Crystal & Space group & Method & Remark & Result \\
\hline
triclinic B2 Ge1 O5 & P1 & r2SCAN+rVV10 & - & nearest neighbours (B–O) 1.37 Å; nearest neighbours (Ge–O) 1.74 Å \\
rhombohedral Bi1 K4 O8 Sc3 & R-3m & DFT (r2SCAN) & - & electron density of states mass 1.6 m_e; effective density of conduction states at 300 K 5.1e+19 per cm³; distance to the next conduction band 0.00 eV; hole mass 1.7 m_e; hole density of states mass 7.5 m_e; effective density of valence states at 300 K 5.2e+20 per cm³ \\
MnPt2Cu & P4/mmm & DFT (r2SCAN) & metallic, and in good metals electrons carry most of the heat & bulk over shear modulus 2.73; longitudinal sound speed 4.38 km/s; transverse sound speed 2.17 km/s; mean sound speed 2.44 km/s; Debye temperature 301 K; minimum lattice thermal conductivity 0.83 W/(m K) \\
monoclinic Ag2 La2 Y1 & P21/m & DFT (r2SCAN) & - & reflectance (450 nm) 56 %; reflectance (550 nm) 63 %; reflectance (633 nm) 64 %; reflectance (650 nm) 64 % \\
triclinic C7H6CuMo2N4O7 & P-1 & r2SCAN+rVV10 & - & largest spin moment within a sphere 0.64 μB \\
cubic B6 Fe20 Ta3 & Fm-3m & DFT (r2SCAN) & - & site moments (B) -0.20 μB \\
tetragonal Bi1 In9 Mg2 & P4/mmm & DFT (r2SCAN) & - & states at the Fermi level per eV per atom of its element (In 5s) 0.12; states at the Fermi level per eV per atom of its element (In 5p) 0.30; states at the Fermi level per eV per atom of its element (Bi 6s) 0.033; states at the Fermi level per eV per atom of its element (Bi 6p) 0.53 \\
tetragonal Ca1 In4 La3 & P4/mmm & DFT (r2SCAN) & - & mean Bader basin volume (Ca) 15.2 Å³; mean Bader basin volume (La) 26.5 Å³; mean Bader basin volume (In) 36.8 Å³ \\